According to HSE06 on r²SCAN geometries, an O atom (bonded to 1 In, 1 Ga and 2 Zn; 3.45 Å from the defect) at an O vacancy (charge 0; the missing O was bonded to 2 In and 1 Ga; nearest metals In at 1.9 Å, In at 2.0 Å, Ga at 2.9 Å, Zn at 3.9 Å and Zn at 4.0 Å) in low-density amorphous InGaZnO4 (5.53 g/cm³) (remark: such values missed their lab check; a learned potential made the glass) has a ¹⁷O quadrupole coupling constant (C_Q) of -3.19 MHz.